Simulation summary

[r2SCAN with HSE06 band edges] Mg3WO6 (space group R-3), C on O's site, site 18f at 0.02 0.19 0.89, in the growth that favours it most (remark: further charges may be stable): defect formation energy ΔH_D,q (q = +4, E_F = E_V) = -7.00 eV, defect formation energy ΔH_D,q (q = +3, E_F = E_V) = -3.96 eV, defect formation energy ΔH_D,q (q = +2, E_F = E_V) = -1.14 eV, defect formation energy ΔH_D,q (q = +1, E_F = E_V) = 1.74 eV, defect formation energy ΔH_D,q (q = 0, E_F = E_V) = 5.12 eV, defect formation energy ΔH_D,q (q = -1, E_F = E_V) = 8.63 eV
[DFT-r2SCAN] HoIr2 intermetallic (space group Fd-3m), (311)-oriented surface, terminated by Ho over 3 Ir: workfunction = 3.92 eV
[DFT-r2SCAN] calcite-type indium(III) borate (space group R-3c), (01-12)-oriented surface, terminated by half a layer of BO over O: outward displacement of the outermost O atoms relative to the slab centre = -0.22 Å, outward displacement of the outermost B atoms relative to the slab centre = -0.62 Å
[DFT-r2SCAN] LiCaMgSiN3 (space group C2/m), (110)-oriented surface, terminated by N over LiCa: surface formation energy = 1.40 J/m^2
[r2SCAN with HSE06 band edges] BaSrAg2Te2F2 (space group P4mm), nickel substitutional on silver (Ni_Ag): zero-phonon line energy E_ZPL for capture of a hole by the defect with charge -1 = 1.57 eV, reorganization energy for hole capture by the q = -1 defect = 0.29 eV, ⟨ħω⟩ (h⁺ capture, initial q = -1) = 15 meV, Huang–Rhys factor (lower bound) for hole capture in the -1 charge state = 20.2, classical barrier for nonradiative hole capture in charge state -1 = 1.37 eV, luminescence peak if a centre of charge -1 captures a hole radiatively = 1.27 eV
[r2SCAN with HSE06 band edges] α-quartz-type boron arsenate, chlorine substitutional on oxygen (Cl_O), site 6c at 0.13 0.72 0.29: emission FWHM at room temperature for hole capture in charge state -1 = 0.79 eV
[r2SCAN with HSE06 band edges] FeSbS (space group P21/c), O on S's site: number of unpaired electrons (q = +2) = 2, number of unpaired electrons (q = +1) = 1, number of unpaired electrons (q = 0) = 0.00, number of unpaired electrons (q = -1) = 1
[DFT-r2SCAN] cadmium beryllium sulfide Cd3BeS4 (space group I-42m), electron trapped by its own lattice distortion (remark: no self-trapped carrier was found): energy gain upon self-trapping = 0.00 eV
[DFT-r2SCAN] RhAuIn4 (space group P4/mmm), (001) surface, ending in half a plane of Au over 2 In: isotropic surface stress f (tensile positive) = 0.0 N/m
[r2SCAN with HSE06 band edges] alpha-cristobalite germanium(IV) oxide (space group P4_12_12), gallium substitutional on germanium (Ga_Ge): FWHM at room temperature of the luminescence from electron capture by a centre of charge 0 = 0.70 eV
[DFT-r2SCAN] La5ScZn4 intermetallic (space group P4/mmm): formation enthalpy = -0.24 eV per atom
[DFT-r2SCAN] 2H-copper aluminum dioxide (space group P6_3/mmc), (10-11)-oriented surface, terminated by half a layer of Al over O, from the bulk band edges: VBM depth below vacuum = 4.10 eV
[r2SCAN+rVV10 with HSE06 band edges] chalcopyrite copper gallium ditelluride, nickel substitutional on copper (Ni_Cu), in the growth that favours it most: defect formation energy ΔH_D,q (q = +1, E_F = E_V) = 0.26 eV, defect formation energy ΔH_D,q (q = 0, E_F = E_V) = 0.55 eV, defect formation energy ΔH_D,q (q = -1, E_F = E_V) = 1.34 eV
[r2SCAN+U] CaCo2F6 (space group P-31m), (10-11) surface, ending in F over F and Co, from the bulk band edges: conduction band minimum below the vacuum level = 2.97 eV
[r2SCAN with HSE06 band edges] LuNbO4 (space group P2/c), Ti on Nb's site: no-phonon line energy for electron trapping by the defect in charge state 0 = 3.93 eV, relaxation energy E_rel (electron capture, initial charge 0) = 1.13 eV, average phonon energy for electron capture in charge state 0 = 54 meV, HR factor S, lower limit (e⁻ capture, charge state 0) = 21.1, classical barrier for electron capture by multiphonon emission at a center of charge 0 = 1.72 eV, PL peak position for radiative electron capture by the 0 charge state = 2.79 eV
[r2SCAN+rVV10 with HSE06 band edges] Ba2SiSe4 (space group P2_1/m), native selenium interstitial (Se_i): transition level ε(2+/1+) measured from the VBM = 0.26 eV, transition level ε(2+/1+) measured down from the CBM = 3.00 eV, transition level ε(1+/0) measured from the VBM = 0.50 eV, donor ionization energy (1+/0) = 2.75 eV, transition level ε(0/2-) measured from the VBM = 2.36 eV, transition level ε(0/2-) measured down from the CBM = 0.89 eV